Computed values

compound, symmetry, method, mean atomic volume [A^3/atom]
high-pressure Ama2 lithium borohydride, -, DFT-r2SCAN, 8.3
HgPd2Te3, P-3m1, DFT-r2SCAN, 25.2